First-principles data

## Heusler LuPd2In [Fm-3m], r2SCAN structure
GGA-PBEsol results
resistivity–mean free path product, constant-λ approximation: 10.1 ×10⁻¹⁶ Ω m²

## Ni5Ga3Sn2 [No. 63], r2SCAN structure, axes a < c < b
r²SCAN + SOC results
ρ₀λ product along a (constant mean free path approximation): 9.09 ×10⁻¹⁶ Ω m²
ρλ along the b axis at constant λ: 15.8 ×10⁻¹⁶ Ω m²
product of bulk resistivity and electron mean free path for current along c, with constant mean free path: 19.1 ×10⁻¹⁶ Ω m²
ρ_0λ from the directionally averaged conductivity in the constant-mean-free-path approximation: 13.3 ×10⁻¹⁶ Ω m²

## Pd5B2 [No. 15], r2SCAN structure, axes b < c < a
HSE06 hybrid DFT results
ρ_0λ from the directionally averaged conductivity in the constant-mean-free-path approximation: 15.2 ×10⁻¹⁶ Ω m²

## LaRh3B2 [No. 191], r2SCAN structure
HSE06 hybrid DFT results
ρ₀λ product along a (constant mean free path approximation): 23.0 ×10⁻¹⁶ Ω m²
product of bulk resistivity and electron mean free path for current along c, with constant mean free path: 5.38 ×10⁻¹⁶ Ω m²
ρ_0λ from the directionally averaged conductivity in the constant-mean-free-path approximation: 11.0 ×10⁻¹⁶ Ω m²

## PdSn4 [No. 68], r2SCAN structure, axes c < a < b
GGA-PBEsol results
ρ₀λ product along a (constant mean free path approximation): 16.8 ×10⁻¹⁶ Ω m²
ρλ along the b axis at constant λ: 19.6 ×10⁻¹⁶ Ω m²
product of bulk resistivity and electron mean free path for current along c, with constant mean free path: 17.2 ×10⁻¹⁶ Ω m²
ρ_0λ from the directionally averaged conductivity in the constant-mean-free-path approximation: 17.8 ×10⁻¹⁶ Ω m²

## A15 trimolybdenum silicide [No. 223]
r²SCAN + SOC results
remark: not checked against measurements
resistivity–mean free path product, constant-λ approximation: 9.71 ×10⁻¹⁶ Ω m²

## La5Ni6In11 [No. 65], r2SCAN structure, axes c < a < b
r²SCAN + SOC results
ρ₀λ product along a (constant mean free path approximation): 78.7 ×10⁻¹⁶ Ω m²
ρλ along the b axis at constant λ: 85.4 ×10⁻¹⁶ Ω m²
product of bulk resistivity and electron mean free path for current along c, with constant mean free path: 22.5 ×10⁻¹⁶ Ω m²
ρ_0λ from the directionally averaged conductivity in the constant-mean-free-path approximation: 43.6 ×10⁻¹⁶ Ω m²

## diyttrium tricarbide [No. 220], r2SCAN structure
HSE06 hybrid DFT results
resistivity–mean free path product, constant-λ approximation: 74.0 ×10⁻¹⁶ Ω m²

## ScCo2Si2 [No. 139], r2SCAN structure
GGA-PBEsol results
ρ₀λ product along a (constant mean free path approximation): 16.8 ×10⁻¹⁶ Ω m²
product of bulk resistivity and electron mean free path for current along c, with constant mean free path: 10.3 ×10⁻¹⁶ Ω m²
ρ_0λ from the directionally averaged conductivity in the constant-mean-free-path approximation: 13.9 ×10⁻¹⁶ Ω m²

## WC-type molybdenum monophosphide, r2SCAN structure
r²SCAN + SOC results
ρ₀λ product along a (constant mean free path approximation): 13.0 ×10⁻¹⁶ Ω m²
product of bulk resistivity and electron mean free path for current along c, with constant mean free path: 9.16 ×10⁻¹⁶ Ω m²
ρ_0λ from the directionally averaged conductivity in the constant-mean-free-path approximation: 11.4 ×10⁻¹⁶ Ω m²

## Zr2NiP [P21/m], r2SCAN structure, axes b < a < c
LAK results
ρ_0λ from the directionally averaged conductivity in the constant-mean-free-path approximation: 19.1 ×10⁻¹⁶ Ω m²

## ScOsGe [P-62m], r2SCAN structure
HSE06 hybrid DFT results
ρ₀λ product along a (constant mean free path approximation): 494 ×10⁻¹⁶ Ω m²
product of bulk resistivity and electron mean free path for current along c, with constant mean free path: 13.9 ×10⁻¹⁶ Ω m²
ρ_0λ from the directionally averaged conductivity in the constant-mean-free-path approximation: 39.6 ×10⁻¹⁶ Ω m²